Calculated properties

| Compound | Space group | Case | Theory | Remark | Result |
|---|---|---|---|---|---|
| sapphire (aluminum oxide) | - | vacancy–C defect pair (V$_\text{O}$–C$_\text{O}$), charge +1, spin 1/2, about C1 symmetry, nucleus: Al with 5 O at 1.88 to 2.02 Å and 1 C at 1.99 Å, 1.99 Å from the atom with the most spin | DD-PBE0 on HSE06 geometries | the isotropic part lacks core polarization | isotropic component of the aluminum-27 hyperfine interaction 35.4 MHz; ²⁷Al anisotropic hyperfine constant b (A∥ = a + 2b) 5.82 MHz |
| α-quartz SiO2 | P3221 | As on Si's site next to interstitial H, charge -1, spin 1/2, about C1 symmetry, nucleus: H with 1 O at 0.97 Å, part of the defect, 2.55 Å from the atom with the most spin | HSE06 | this charge is never the stable one | ¹H principal hyperfine coupling constant (smallest in magnitude) -2.81 MHz; ¹H hyperfine parameter A$_{2}$ (principal values ordered by magnitude) -5.33 MHz; strongest principal component of the ¹H hyperfine interaction 7.78 MHz |
| tetragonal (P42/nmc) HfO$_{2}$ co-doped with 12.5 at.% Lu and 12.5 at.% Nb (cation basis) | - | stress-free, one quasi-random Hf24Lu4Nb4O64 cell | HSE06 | the same calculation in r2SCAN+rVV10 missed its lab check; the tetragonal cell is distorted, and is tetragonal only on average | mean static k value at fixed strain 37.0; ε$_{min}$^S (static, smallest principal value) 21.5; ε$_{2}$^S (static, ε$_{1}$^S ≤ ε$_{2}$^S ≤ ε$_{3}$^S, principal values) 41.3; maximum principal static dielectric constant, strain-clamped 48.2 |
| gaseous Mo(EtCp)(CO)(NO)⁺ | - | cation of: carbonyl(ethylcyclopentadienyl)(nitrosyl)molybdenum | ωB97M-V//ωB97X-D3(BJ) | - | multiplicity of the electronic ground state 2 |
| baddeleyite-type hafnia | - | Mo interstitial (Mo$_\text{i}$), net spin 0 μB at charge 0 and 1 μB at charge -1, in a metastable form at charge 0 | HSE06 | a lower electronic state was found; the host also self-traps holes; such values missed their lab check | photoluminescence linewidth at 0 K for recombination of a valence-band hole with the defect in charge state -1 0.39 eV |
| gas-phase reaction GeCl3(NEt2) → GeHCl3 + EtN=CHMe | - | - | ωB97M-V//PBE0-D3(BJ) | not checked against measurements | molar enthalpy of reaction, Δ_rH_m, at 298 K 96.5 kJ mol⁻¹; free energy change ΔG for the reaction at 298 K, 1 bar 44 kJ mol⁻¹; free energy change ΔG for the reaction at 500 K, 1 bar 5 kJ mol⁻¹; free energy change ΔG for the reaction at 700 K, 1 bar -34 kJ mol⁻¹ |
| a-In-Ga-O (cation ratio In:Ga = 1:1) | - | Ga atom (neighbours O at 1.83, 1.85, 1.85 and 1.88 Å; nearest metal Ga at 3.08 Å; 5.22 Å from the defect) at an O vacancy (charge +1; the missing O was bonded to 3 In; nearest metals In at 2.0 Å, In at 2.1 Å, In at 2.5 Å, Ga at 3.4 Å and In at 3.4 Å) | r2SCAN | a learned potential made the glass; this form is never the stable one in HSE06 | s-like net spin within the atom's PAW radius 0.002 electrons; p-projected spin density integrated over the atomic PAW sphere 0.002 electrons; n$_{d}$↑ − n$_{d}$↓ in the atom's PAW sphere 0.001 electrons |
| the reaction COOH* → CO* + OH* on Sc/Si-terminated ScSi(010) (axes c < a < b) | - | - | RPBE//rev-vdW-DF2 | not checked against measurements; the program warned about an electronic state | ΔE$_{rxn}$ (species adsorbed separately) -1.17 eV |
| an isolated pair of neutral Mg and Mn atoms | - | lowest electronic state found | scalar-relativistic r2SCAN | - | highest occupied one-electron energy level at an internuclear separation of 2.8 Å -3.67 eV; highest occupied one-electron energy level at an internuclear separation of 3 Å -3.80 eV |
| O interstitial near the amorphous SiO$_{2}$/amorphous InGaZnO$_{4}$ interface | - | 3.2 Å into the amorphous InGaZnO4 from interface 2, bonded to 2 In + 1 O at charge +1, bonded to 3 In + 1 Zn at charge -2 | HSE06 | one site in one model; the glass itself may hold the carrier; includes a wider rearrangement of the stack; this method missed its lab check | thermodynamic charge-state transition energy (0/-2) measured from the valence band top of amorphous InGaZnO$_{4}$ 2.34 eV; separation between the amorphous InGaZnO$_{4}$ conduction-band edge and the 0/-2 trap level, E$_{C}$ − E$_{t}$ 0.28 eV; thermodynamic charge-state transition energy (0/-2) measured from the valence band top of amorphous SiO$_{2}$ 3.51 eV; separation between the amorphous SiO$_{2}$ conduction-band edge and the 0/-2 trap level, E$_{C}$ − E$_{t}$ 3.96 eV |
| splitting of chemisorbed SiHCl into adsorbed SiCl and a hydrogen adatom on Si-terminated MoSi$_{2}$(112) with the tetragonal structure | - | - | RPBE//rev-vdW-DF2 | the barrier may be too low, as DFT didn't follow the whole path | activation energy (E$_{a}$) relative to the adsorbed reactant state 0.63 eV |
| benzaldehyde adsorbed on bare Mo(110) | - | coverage 0.89 per nm², intact | r2SCAN+rVV10 | - | energy cost of deforming the surface to its adsorbed geometry 0.36 eV; adsorbate deformation energy 2.40 eV; interaction energy between the deformed adsorbate and the deformed surface -7.43 eV; adsorption energy contribution from nonlocal vdW correlation -0.83 eV |